Compound; System; Theory; Remark; Result
amorphous In-Ga-Zn oxide (In:Ga:Zn = 1:2:1); "In atom (neighbours O at 2.05, 2.14, 2.16, 2.16 and 2.26 Å; nearest metal Ga at 2.97 Å; 2.91 Å from the defect) at interstitial H (charge 0; as H on metal; nearest metals Ga at 1.7 Å, Ga at 2.7 Å, In at 2.9 Å, Ga at 3.0 Å and Ga at 3.1 Å)"; LAK on r2SCAN geometries; "a learned potential made the glass; this form is never the stable one in HSE06"; "s-projected atomic spin population (PAW sphere) -0.001 electrons; α minus β p-electron population in the atom's PAW sphere -0.002 electrons; local d spin magnetization in the PAW sphere 0.000 electrons"
amorphous Ga2O3; "Ga atom (neighbours O at 1.89, 1.92 and 2.01 Å; nearest metal Ga at 2.89 Å; 1.85 Å from the defect) with the most spin in its sphere at an O vacancy (charge +1; the missing O was bonded to 2 Ga; nearest metals Ga at 1.9 Å, Ga at 2.9 Å, Ga at 3.1 Å, Ga at 3.4 Å and Ga at 3.5 Å)"; r²SCAN; "a learned potential made the glass; this form is never the stable one in HSE06"; "s-projected atomic spin population (PAW sphere) 0.242 electrons; α minus β p-electron population in the atom's PAW sphere 0.139 electrons; local d spin magnetization in the PAW sphere -0.004 electrons"
amorphous Ga-Zn oxide (Ga:Zn = 1:2); "Ga atom (neighbours O at 1.79, 1.81, 1.85 and 1.91 Å; nearest metal Zn at 2.78 Å; 3.56 Å from the defect) at an O vacancy (charge +1; the missing O was bonded to 2 Ga and 2 Zn; nearest metals Ga at 1.7 Å, Zn at 2.4 Å, Zn at 2.7 Å, Ga at 2.9 Å and Zn at 3.3 Å)"; HSE06 on r2SCAN geometries; "a learned potential made the glass; it may ionize in a larger cell; this form is never the stable one in HSE06"; "s-projected atomic spin population (PAW sphere) 0.001 electrons; α minus β p-electron population in the atom's PAW sphere 0.001 electrons; local d spin magnetization in the PAW sphere 0.001 electrons"
amorphous InGaZnO4; "In atom (neighbours O at 2.09, 2.11, 2.14, 2.17 and 2.21 Å; nearest metal Zn at 3.12 Å; 5.17 Å from the defect) at an O vacancy (charge +1; the missing O was bonded to 1 In, 1 Ga and 1 Zn; nearest metals In at 1.9 Å, Zn at 2.1 Å, Ga at 2.3 Å, In at 3.0 Å and In at 3.4 Å)"; HSE06 on r2SCAN geometries; "a learned potential made the glass; it may ionize in a larger cell; this form is never the stable one in HSE06"; "s-projected atomic spin population (PAW sphere) 0.004 electrons; α minus β p-electron population in the atom's PAW sphere 0.001 electrons; local d spin magnetization in the PAW sphere 0.001 electrons"
indium zinc oxide (amorphous, 1 In per 3 Zn); "O atom (neighbours Zn at 1.98 Å (which has 4 O), Zn at 2.06 Å (5 O), Zn at 2.08 Å (4 O), In at 2.36 Å (4 O); 2.64 Å from the defect) at an O vacancy (charge +1; the missing O was bonded to 1 In and 3 Zn; nearest metals In at 1.9 Å, Zn at 2.0 Å, Zn at 2.1 Å, Zn at 2.3 Å and Zn at 3.4 Å)"; r²SCAN; "a learned potential made the glass; it may ionize in a larger cell; this form is never the stable one in HSE06"; "s-projected atomic spin population (PAW sphere) 0.007 electrons; α minus β p-electron population in the atom's PAW sphere 0.061 electrons"
amorphous In-Zn oxide (In:Zn = 2:1); "In atom (neighbours O at 2.05, 2.13, 2.14 and 2.17 Å; H at 1.85 and 2.41 Å; nearest metal Zn at 3.17 Å; 1.85 Å from the defect) at an O vacancy holding two H (charge +1; as two H on metals; the missing O was bonded to 3 In and 1 Zn; nearest metals In at 2.2 Å, In at 2.2 Å, In at 2.5 Å, Zn at 2.6 Å and In at 3.3 Å)"; LAK on r2SCAN geometries; "a learned potential made the glass; the structure isn't a minimum in HSE06; this form is never the stable one in HSE06"; "s-projected atomic spin population (PAW sphere) -0.004 electrons; α minus β p-electron population in the atom's PAW sphere -0.004 electrons; local d spin magnetization in the PAW sphere 0.006 electrons"
indium gallium oxide (amorphous, 3 In per 1 Ga); "In atom (neighbours O at 2.06, 2.13, 2.16, 2.20, 2.30 and 2.32 Å; nearest metal Ga at 3.04 Å; 4.37 Å from the defect) at an O vacancy (charge +1; the missing O was bonded to 1 In and 2 Ga; nearest metals Ga at 1.7 Å, In at 2.1 Å, Ga at 2.4 Å, Ga at 2.7 Å and Ga at 3.5 Å)"; HSE06 on r2SCAN geometries; "a learned potential made the glass; this form is never the stable one in HSE06"; "s-projected atomic spin population (PAW sphere) 0.003 electrons; α minus β p-electron population in the atom's PAW sphere 0.000 electrons; local d spin magnetization in the PAW sphere 0.000 electrons"
gallium zinc oxide (amorphous, 5 Ga per 1 Zn); "Ga atom (neighbours O at 1.80, 1.88 and 1.88 Å; nearest metal Ga at 2.67 Å; 1.84 Å from the defect) with the most spin in its sphere at an O vacancy holding one H (charge 0; as H on metal; the missing O was bonded to 3 Ga; nearest metals Ga at 1.5 Å, Ga at 1.8 Å, Ga at 2.1 Å, Ga at 3.2 Å and Ga at 3.7 Å)"; HSE06 on r2SCAN geometries; "a learned potential made the glass; this form is never the stable one in HSE06"; "s-projected atomic spin population (PAW sphere) 0.086 electrons; α minus β p-electron population in the atom's PAW sphere 0.110 electrons; local d spin magnetization in the PAW sphere 0.013 electrons"
gallium zinc oxide (amorphous, 1 Ga per 5 Zn); "O atom (neighbours Zn at 1.91 Å (which has 4 O), Zn at 1.97 Å (4 O), Zn at 1.99 Å (4 O), Zn at 2.00 Å (4 O); 2.66 Å from the defect) at interstitial H (charge 0; as H on metal; nearest metals Zn at 1.8 Å, Zn at 1.8 Å, Zn at 2.6 Å, Zn at 2.7 Å and Zn at 3.1 Å)"; HSE06 on r2SCAN geometries; "a learned potential made the glass; the structure isn't a minimum in HSE06; this form is never the stable one in HSE06"; "s-projected atomic spin population (PAW sphere) 0.002 electrons; α minus β p-electron population in the atom's PAW sphere 0.065 electrons"
amorphous In-Ga-Zn-O (In:Ga:Zn = 1:1:4); "O atom (neighbours Zn at 1.90 Å (which has 3 O), Zn at 2.00 Å (4 O), Zn at 2.03 Å (5 O), Zn at 2.06 Å (4 O); 2.94 Å from the defect) at an O vacancy (charge +1; the missing O was bonded to 4 Zn; nearest metals Zn at 1.8 Å, Zn at 1.9 Å, Zn at 2.0 Å, Zn at 2.3 Å and Ga at 3.5 Å)"; LAK on r2SCAN geometries; "a learned potential made the glass; this form is never the stable one in HSE06"; "s-projected atomic spin population (PAW sphere) 0.002 electrons; α minus β p-electron population in the atom's PAW sphere 0.056 electrons"
amorphous In-Ga-Zn-O (In:Ga:Zn = 2:1:3); "In atom (neighbours O at 2.05, 2.14, 2.20, 2.21 and 2.32 Å; nearest metal Zn at 3.02 Å; 2.32 Å from the defect) at an O vacancy (charge +1; the missing O was bonded to 1 In, 1 Ga and 1 Zn; nearest metals Ga at 2.0 Å, Zn at 2.2 Å, In at 2.3 Å, In at 2.9 Å and Zn at 3.2 Å)"; r²SCAN; "a learned potential made the glass; this form is never the stable one in HSE06"; "s-projected atomic spin population (PAW sphere) 0.006 electrons; α minus β p-electron population in the atom's PAW sphere 0.004 electrons; local d spin magnetization in the PAW sphere 0.003 electrons"
amorphous In-Ga-Zn oxide (In:Ga:Zn = 1:1:2); "In atom (neighbours O at 2.11, 2.12, 2.13, 2.16 and 2.21 Å; nearest metal Zn at 3.06 Å; 3.95 Å from the defect) at an O vacancy (charge +1; the missing O was bonded to 1 In and 2 Zn; nearest metals Zn at 1.7 Å, Zn at 2.2 Å, In at 2.2 Å, Zn at 2.8 Å and In at 3.2 Å)"; HSE06 on r2SCAN geometries; "a learned potential made the glass; it may ionize in a larger cell; this form is never the stable one in HSE06"; "s-projected atomic spin population (PAW sphere) 0.004 electrons; α minus β p-electron population in the atom's PAW sphere 0.000 electrons; local d spin magnetization in the PAW sphere 0.000 electrons"